Computed values

When F₃₆KNa₁₁Rh₆ (P3) is calculated with DFT-r2SCAN, the bulk modulus is 34 GPa.
When the (110) surface of MgZnSi2P4 (I-4) is calculated with r2SCAN+rVV10 (remark: from the mean of two faces 0.5 eV apart), the semilocal electron affinity is 4.12 eV and the semilocal ionisation energy is 5.65 eV.
When Hf₇O₁₆Sn (P1) is calculated with DFT-HSE06, the calculated band gap is 5.0 eV.
We ran DFT-r2SCAN on the (001) face of AlGaNi₃Zn (Amm2) and found that its adsorption energy of H by r2SCAN is -0.59 eV, its adsorption energy of CH3 by r2SCAN is 0.64 eV and its adsorption energy of H less that of CH3 by r2SCAN is -1.23 eV.